{"formula": "reaction Ru(tmm)(CO)3* → Ru(CH2C(CH)CH2)(CO)3* + H* on Ru(0001) precovered with 10.1 H per nm²", "case": "1.59 nm² cell, tmm: trimethylenemethane", "xc": "optB88-vdW//rev-vdW-DF2", "remark": "the same calculation in rev-vdW-DF2 missed its lab check on clean surfaces' barriers; an adsorbed state may be short-lived; the search may have missed a lower arrangement of the layer", "activation barrier relative to the adsorbed reactant [eV]": 0.29}
{"formula": "the reaction SiClF3* → SiF3* + Cl* on Co/Si-terminated CoSi(100)", "xc": "RPBE//rev-vdW-DF2", "remark": "DFT didn't follow the whole path; the reactant is unbound in this method, so this means little", "activation barrier relative to the adsorbed reactant [eV]": 0.56}
{"formula": "TaN(10-11) surface reaction CH2CH* → C2H2* + H* (ε phase, N-terminated slab)", "xc": "rev-vdW-DF2", "remark": "this method missed its lab check; the barrier may be too low, as DFT didn't follow the whole path", "activation barrier relative to the adsorbed reactant [eV]": 0.38}
{"formula": "the reaction CH3NH2* → CH2NH2* + H* on Ni-terminated δ-Ni2Si(100) (axes b < a < c)", "xc": "RPBE//rev-vdW-DF2", "activation barrier relative to the adsorbed reactant [eV]": 1.23, "apparent activation energy relative to the gas-phase reactant [eV]": 0.37}
{"formula": "the reaction cyclo[C(CH2CH3)(SiCl)CHCHCHCH]* → (EtCp)* + SiCl* on Si-terminated CoSi2(111)", "xc": "rev-vdW-DF2", "remark": "this method missed its lab check", "activation barrier relative to the adsorbed reactant [eV]": 0.90}
{"formula": "breakdown of SiCl3CH2CHCH2 already adsorbed on Ni/Si-terminated NiSi(111) into CH2CHCH2* and SiCl3*", "xc": "rev-vdW-DF2", "remark": "this method missed its lab check; only an estimate, as no saddle converged", "activation barrier relative to the adsorbed reactant [eV]": 2.10, "apparent activation energy relative to the gas-phase reactant [eV]": 0.30}
{"formula": "the reaction H2O* → OH* + H* on Rh(111) precovered with 7.0 Cl per nm²", "case": "1.01 nm² cell", "xc": "rev-vdW-DF2", "remark": "this method missed its lab check on clean surfaces' barriers", "activation barrier relative to the adsorbed reactant [eV]": 1.50, "activation energy of the reverse reaction from the separately adsorbed products [eV]": 0.51, "apparent activation energy relative to the gas-phase reactant [eV]": 0.87, "TS energy shift, covered minus clean surface, gas-referenced [eV]": 0.46}
{"formula": "reaction Al(CH3)2Cl* → Al(CH3)Cl* + CH3* on Al-terminated θ-CuAl2(001) precovered with 15.7 Al per nm²", "case": "simulation cell of 1.46 nm² in the surface plane", "xc": "optB88-vdW//rev-vdW-DF2", "remark": "the same calculation in rev-vdW-DF2 missed its lab check on clean surfaces' barriers", "activation barrier relative to the adsorbed reactant [eV]": 0.25, "apparent activation energy relative to the gas-phase reactant [eV]": -0.99, "TS energy shift, covered minus clean surface, gas-referenced [eV]": 0.00}
{"formula": "reaction cyclo[CH(SiCl2)CHCHCHCH]* → cyclo[CH(SiCl)CHCHCHCH]* + Cl* on Si-terminated TiSi(210) (axes b < c < a)", "xc": "RPBE//rev-vdW-DF2", "activation barrier relative to the adsorbed reactant [eV]": 0.09}
{"formula": "CH4(a) → CH3(a) + H(a) on the Mo(110) facet", "xc": "optB88-vdW//rev-vdW-DF2", "remark": "the same calculation in rev-vdW-DF2 missed its lab check", "activation barrier relative to the adsorbed reactant [eV]": 0.80, "apparent activation energy relative to the gas-phase reactant [eV]": 0.65}
{"formula": "the reaction SiF3CH3* → CH3* + SiF3* on Si-terminated tetragonal WSi2(112)", "xc": "RPBE//rev-vdW-DF2", "remark": "the reactant is unbound in this method, so this means little", "activation barrier relative to the adsorbed reactant [eV]": 1.72}
{"formula": "the reaction SiCl(CH3)3* → SiCl(CH3)2* + CH3* on Co(0001)", "xc": "RPBE//rev-vdW-DF2", "remark": "the path may rise further; only an estimate, as no saddle converged; further bonds break past the saddle; the reactant is unbound in this method, so this means little", "activation barrier relative to the adsorbed reactant [eV]": 1.62}
{"formula": "the reaction CH3N* → CH3* + N* on Al-terminated Al3Ti(110)", "xc": "r2SCAN+rVV10//rev-vdW-DF2", "remark": "the same calculation in rev-vdW-DF2 missed its lab check", "activation barrier relative to the adsorbed reactant [eV]": 1.95}
{"formula": "surface reaction CH3C(C)O_ads → CH3CO_ads + C_ads over Ni(111)", "xc": "r2SCAN+rVV10//rev-vdW-DF2", "remark": "the same calculation in rev-vdW-DF2 missed its lab check", "activation barrier relative to the adsorbed reactant [eV]": 1.14}
{"formula": "reaction Ni(tmeda)* → Ni(CH3N(CH3)CH2CHN(CH3)CH3)* + H* on Al/Ni-terminated NiAl(110)", "case": "tmeda: tetramethylethylenediamine", "xc": "RPBE//rev-vdW-DF2", "remark": "the barrier may be too low, as DFT didn't follow the whole path", "activation barrier relative to the adsorbed reactant [eV]": 1.05}
{"formula": "reaction TiCpCl3* → Ti(cyclo[CCHCHCHCH])Cl3* + H* on Si-terminated C54-TiSi2(111) precovered with 8.8 Cl per nm²", "case": "simulation cell of 1.36 nm² in the surface plane", "xc": "RPBE//rev-vdW-DF2", "remark": "the surface itself rearranges; the layer rearranges into a lower form than its reference; the barrier may be too high, as the path starts above the reactants' lowest state; counts from the reactant's rearranged layer; the top may be too high, as its layer is in a higher form than the reactant's; the search may have missed a lower arrangement of the layer; may include a further rebuilding of the surface; the reactant is unbound in this method, so this means little", "activation barrier relative to the adsorbed reactant [eV]": 3.56}
{"formula": "the reaction cyclo[CH(SiH2)CHCHCHCH]* → (Cp)* + SiH2* on Si-terminated MnP-type RhSi(011) (axes b < a < c)", "xc": "optB88-vdW//rev-vdW-DF2", "remark": "the same calculation in rev-vdW-DF2 missed its lab check", "activation barrier relative to the adsorbed reactant [eV]": 0.72}
{"formula": "CH4(a) → CH3(a) + H(a) on the Si-terminated (112) face of the tetragonal polymorph of MoSi2", "xc": "r2SCAN+rVV10//rev-vdW-DF2", "remark": "the same calculation in rev-vdW-DF2 missed its lab check", "activation barrier relative to the adsorbed reactant [eV]": 1.42, "apparent activation energy relative to the gas-phase reactant [eV]": 1.27}
{"formula": "the reaction IrO(cod)* → Ir(cod)* + O* on Ir(111)", "case": "cod: 1,5-cyclooctadiene", "xc": "r2SCAN+rVV10//rev-vdW-DF2", "remark": "the same calculation in rev-vdW-DF2 missed its lab check", "activation barrier relative to the adsorbed reactant [eV]": 0.10}
{"formula": "surface reaction CH3N(CH3)CH2CHN(CH)CH3_ads → CH3N(CH3)CH2CHN(C)CH3_ads + H_ads on CoAl(110), Al/Co termination", "xc": "r2SCAN+rVV10//rev-vdW-DF2", "remark": "the same calculation in rev-vdW-DF2 missed its lab check; the slab's lower magnetic state isn't used", "activation barrier relative to the adsorbed reactant [eV]": 0.46}
{"formula": "the reaction CH3CCHCCH2* → CH2CCHCCH2* + H* on Sc/Si-terminated ScSi(010) (axes c < a < b)", "xc": "optB88-vdW//rev-vdW-DF2", "remark": "the same calculation in rev-vdW-DF2 missed its lab check", "activation barrier relative to the adsorbed reactant [eV]": 1.04}
{"formula": "decomposition of surface-bound CHCHCHC to surface-bound CHCHC and CH on silicon-terminated Mo3Si(110)", "xc": "r2SCAN+rVV10//rev-vdW-DF2", "remark": "the same calculation in rev-vdW-DF2 missed its lab check", "activation barrier relative to the adsorbed reactant [eV]": 1.43}
{"formula": "breakdown of AlH(CH3)2Cl already adsorbed on Al/Rh-terminated RhAl(110) into AlH(CH3)Cl* and CH3*", "xc": "RPBE//rev-vdW-DF2", "remark": "a bond is so stretched that an adsorbate may be little more than its pieces; only an estimate, as no saddle converged", "activation barrier relative to the adsorbed reactant [eV]": 0.00}
{"formula": "CH2CHC* → CH2* + CHC* on Si-terminated PtSi(011) (lattice parameters b < a < c)", "xc": "r2SCAN+rVV10//rev-vdW-DF2", "remark": "the same calculation in rev-vdW-DF2 missed its lab check", "activation barrier relative to the adsorbed reactant [eV]": 1.60}